First-principles data

Calculations on AgAlSeS [Cc] with r2SCAN meta-GGA yield a largest thickness-shear coupling k² of 5.3 %, a max. e31,f (clamped film) of 0.36 C/m2 and a maximum energy harvesting figure of merit of 1.8 GPa.